Computed values

* β-gallium(III) oxide [C2/m, monoclinic], N–Ti complex (N_{O}–Ti_{Ga}), lowest formation energy configuration for each q: r²SCAN (remark: the pair may not be bound; the supercell may bias an open shell's anisotropy; not checked against measurements) lowest principal value of the elastic dipole (positive if it expands the crystal) (charge +1, Fermi level at the valence band top) 1.5 eV, middle principal value of the elastic dipole (positive if it expands the crystal) (charge +1, Fermi level at the valence band top) 4.6 eV, highest principal value of the elastic dipole (positive if it expands the crystal) (charge +1, Fermi level at the valence band top) 5.0 eV
* gas-phase ion-pair formation e⁻ + dmbd → CH3C(CH2)C(CH2)2⁺ + H⁻ + e⁻, parent molecule: 2,3-dimethyl-1,3-butadiene: B2GP-PLYP-D3(BJ)//ωB97X-D3(BJ) (remark: not checked against measurements) thermochemical threshold energy at 0 K 10.94 eV
* the gas-phase dissociative ionization e⁻ + InMe2Cl → InMe2 + Cl⁺ + 2 e⁻: PBE0-D3(BJ)//ωB97X-D3(BJ) (remark: not checked against measurements) thermochemical threshold energy at 0 K 17.25 eV
* the reaction CH3CCHCCH* → CH3CCH* + CHC* on Si-terminated NiSi2(111): r²SCAN+rVV10//rev-vdW-DF2 (remark: not checked against measurements) reaction energy (each species adsorbed separately) 1.43 eV
* substrate-free film of 2 cation layers cut parallel to (001) from crystalline TiO2 of the α-PbO2 structure type (Pbcn), indices defined for lattice constants 4.5, 5.5, 4.9 Å, nothing adsorbed: r²SCAN+rVV10 (remark: not checked against measurements; the film left that phase as it relaxed, and what it became depends on the search) mean cation Bader charge in cation layer 1 (counted from the surface, mean of both faces) 2.28 e
* fluorinated α-Al2O3(0001), with 10.2 F per nm², reaction Al(CH3)2* + F* + CH4(g) → Al(CH3)3* + HF(g) at a top Al atom (originally bonded to 3 F and 3 O), in a rebuilt form of the surface, 1.37 nm² cell: RPBE//r²SCAN+rVV10 (remark: not checked against measurements; a state may be metastable; the starting site has a lower form; the surface has many rebuilt forms, and lower ones may exist) reaction energy of the ligand's uptake 2.10 eV
* gaseous Mg(NMe2)(OH), name: (dimethylamido)(hydroxo)magnesium: ωB97X-D3(BJ) Mg-N distance 1.891 Å, Mg-O distance 1.767 Å, N-Mg-O angle 179 degrees
* dinickel silicide(012) surface [Pnma, orthorhombic], outer planes as cut: Ni/Ni/Ni/Ni at depths of 0.0/0.1/0.5/0.6 Å, axes: 5.0 × 3.7 × 7.0 Å: rev-vdW-DF2 (remark: not checked against measurements) work function 4.92 eV; vs experimental value: Ni2Si (Pnma): work function = 4.9 eV
* aqueous [Cu(CH4N2S)(H2O)3]⁺, distorted tetrahedral, singlet, ligand bound by 1 S; ligand, in any protonation state: thiourea: B3LYP-D4/C-PCM with no outer waters bond length from Cu to the ligand's S 2.225 Å, shortest bond length from Cu to water 2.136 Å, longest bond length from Cu to water 2.273 Å
* In-substituted wurtzite GaN (16.7% cation-site substitution), (0001) film, +2% epitaxial strain, one Ga40In8N48 SQS supercell: r²SCAN (remark: not checked against measurements) longitudinal sound speed along c at open circuit 7.35 km/s
* amorphous In-Ga-Zn oxide (In:Ga:Zn = 2:1:1), O atom (bonded to 2 In and 1 Ga; 2.72 Å from the defect) at an O vacancy holding one H (charge -1; as H on metal; the missing O was bonded to 1 In and 2 Ga; nearest metals Ga at 1.9 Å, In at 2.0 Å, Ga at 2.7 Å, Zn at 3.1 Å and Zn at 3.3 Å): r²SCAN (remark: such values missed their lab check; a learned potential made the glass; it may ionize in a larger cell; metals trap two of the electrons, and in HSE06 such forms are almost never as stable as charge +1) quadrupole coupling C_Q of ¹⁷O -4.12 MHz, field-gradient asymmetry η 0.27
* Hf(NEtMe)4 adsorbed on bare Cu2O(111), coverage 0.81 × 10¹⁴ cm⁻², molecular state: ωB97M-V//r²SCAN+rVV10 (remark: not checked against measurements) adsorption energy (negative if bound) -4.06 eV
* gas-phase reaction BMe2(OSiH3) → BMe2 + OSiH3: a collision-limit estimate on ωB97M-V//PBE0-D3(BJ) (remark: not checked against measurements) log10 of an upper bound on the high-pressure rate constant in s⁻¹ (200 °C) -50.2, log10 of an upper bound on the high-pressure rate constant in s⁻¹ (300 °C) -38.1, log10 of an upper bound on the high-pressure rate constant in s⁻¹ (400 °C) -29.6
* CHCHCHCHC* on Si-terminated PtSi(011) (setting with b < a < c): optB88-vdW//rev-vdW-DF2 (remark: the same calculation in rev-vdW-DF2 missed its lab check; the surface itself rearranges) formation energy (against CH4(g) and H2(g)) 5.88 eV
* dissociative ionization of gas-phase IrFCl3 by electron impact to give IrCl3⁺ + F + 2e⁻: CCSD(T)//ωB97X-D3(BJ) (remark: not checked against measurements; a ground state's spin is unsure) thermochemical threshold energy at 0 K 12.53 eV
* H-transfer step from adsorbed CH2C(CH)O to the Ru(10-11) surface, CH2C(CH)O* → CH2C(C)O* + H*: harmonic transition-state theory on RPBE//rev-vdW-DF2 log10 of the forward rate constant in s⁻¹ (200 °C) 10.4, log10 of the forward rate constant in s⁻¹ (300 °C) 11.0, log10 of the forward rate constant in s⁻¹ (400 °C) 11.4, log10 of the backward rate constant in s⁻¹ (300 °C, per site at unit coverages) 6.6